When NbMoNi6 (P-6m2) is calculated with SevenNet-0 (machine-learned potential) (remark: without LO-TO splitting), the ω_max(Γ) is 259 cm⁻¹.
We ran DFT (PBE) on BAlAsSb (R3m, no. 160) (remark: without LO-TO splitting) and found that its ω_max(Γ) is 586 cm⁻¹.
When GaInAsBi (R3m, no. 160) is calculated with DFT-LDA (remark: without LO-TO splitting), the ω_max(Γ) is 243 cm⁻¹.
When In₃Ga₂Sb₃As₂ (Imm2, no. 44) is calculated with PET-OMat-S (machine-learned potential) (remark: without LO-TO splitting), the ω_max(Γ) is 212 cm⁻¹.
We ran MACE-MPA-0 (machine-learned potential) on BaSc₂HfO₆ (P4/mmm, no. 123) (remark: without LO-TO splitting) and found that its ω_max(Γ) is 848 cm⁻¹.
We ran DFT (PBEsol) on In3AlPAs3 (Pm) (remark: without LO-TO splitting) and found that its ω_max(Γ) is 395 cm⁻¹.
We ran DFT (PBE) on K₄GeCS₆ (P6̄2m, no. 189) (remark: without LO-TO splitting) and found that its ω_max(Γ) is 859 cm⁻¹.
When AgCuCl₂ (R3m, no. 160) (at 3 GPa) is calculated with PET-OMAD-S (machine-learned potential) (remark: without LO-TO splitting), the ω_max(Γ) is 312 cm⁻¹.